{"compound": "Cd2Zn2Hg2S3Se3", "space_group": "P1, triclinic", "system": "P1 order with 56% unlike pairs", "method": "r²SCAN", "formation enthalpy [eV/atom]": -0.61}
{"compound": "MnPd5Sb", "space_group": "P4/mmm, tetragonal", "method": "r²SCAN", "formation enthalpy [eV/atom]": -0.44}
{"compound": "Sr3SnH2", "space_group": "Cmcm", "method": "HSE06", "formation enthalpy [eV/atom]": -0.64}
{"compound": "MgAgGaSe3", "space_group": "Cm, monoclinic", "method": "LDA", "remark": "doubtful: it includes the strain energy of another functional's geometry", "formation enthalpy [eV/atom]": -0.64}